Computed values

compound, symmetry, system, method, remark, result
wurtzite GaN, -, "N-site As adjacent to the Ga vacancy, net magnetization 1 μB (q = -2), 0 μB (q = -3)", HISS, such values missed their lab check, "relaxation energy (charge -2, from the geometry of charge -3) 0.56 eV; Huang Rhys factor (charge -2, from the geometry of charge -3) 14; effective phonon energy (charge -2, along the -2/-3 configuration coordinate) 32 meV; relaxation energy (charge -3, from the geometry of charge -2) 0.57 eV; Huang Rhys factor (charge -3, from the geometry of charge -2) 15; effective phonon energy (charge -3, along the -2/-3 configuration coordinate) 31 meV"
InGaZnO₄, P2/m, "O vacancy adjacent to the Zn vacancy, cations ordered, O site, first shell of 2 Ga + 2 Zn with mean distance 1.99 Å, m_tot = 0 μB at q = +2 and 1 μB at q = +1, metastable (not lowest-energy) state at q = +1", DFT-r2SCAN, one charge is never the lowest (negative U); one charge would lose its carrier to a band; from an extrapolated curve; such values missed their lab check, "relaxation energy (charge +1, from the geometry of charge +2) 0.97 eV; Huang Rhys factor (charge +1, from the geometry of charge +2) 44"
Si-I, -, "substitutional Al adjacent to a vacancy, net magnetization 0 μB (q = +1), 1 μB (q = 0)", DFT-HSE06, such values missed their lab check, "relaxation energy (charge +1, from the geometry of charge 0) 0.09 eV; Huang Rhys factor (charge +1, from the geometry of charge 0) 8.8; effective phonon energy (charge +1, along the +1/0 configuration coordinate) 11 meV; relaxation energy (charge 0, from the geometry of charge +1) 0.12 eV; Huang Rhys factor (charge 0, from the geometry of charge +1) 11; effective phonon energy (charge 0, along the +1/0 configuration coordinate) 11 meV"
monoclinic HfO2, P21/c, "Zr on Hf's site next to interstitial H, net spin 0 μB at charge +1 and 1 μB at charge 0", DFT-HSE06, one charge is never the lowest (negative U); such values missed their lab check, "relaxation energy (charge +1, from the geometry of charge 0) 0.96 eV; Huang Rhys factor (charge +1, from the geometry of charge 0) 20; effective phonon energy (charge +1, along the +1/0 configuration coordinate) 40 meV; effective phonon energy (charge 0, along the +1/0 configuration coordinate) 36 meV"